Calculated properties

AlIn<sub>5</sub>P<sub>4</sub>As<sub>2</sub> (space group Pm, no. 6), neutral arsenic-on-phosphorus antisite defect (As<sub>P</sub>) (site 3 of 4), 24-atom simulation cell, with respect to the elemental phases by HSE06 (remark: doubtful: it includes the strain energy of another functional's geometry) -> E<sub>form</sub> 0.0 eV
Rh<sub>5</sub>Fe<sub>4</sub>Mg(110) surface (space group P4/mmm, no. 123), 6.3 Å slab by HSE06 -> near-Fermi-level density of states (DOS, window half-width ≈ 0.2 eV) 0.323 states/eV per atom, spin polarisation near the Fermi level -41.77 %, maximum local spin moment 3.675 μ_B
CaHCl2 (space group P-1), Te substituting for Cl (site 1 of 2), 1 in 20 by ωB97X -> calculated E<sub>LUMO</sub> − E<sub>HOMO</sub> 6.114 eV, net magnetic moment of the simulation cell (spin only) 1 μ_B, maximum local spin moment 0.568 μ_B
CoBaSe<sub>2</sub>O<sub>8</sub> (space group C2/m, no. 12) by WC -> calculated bandgap 0.4 eV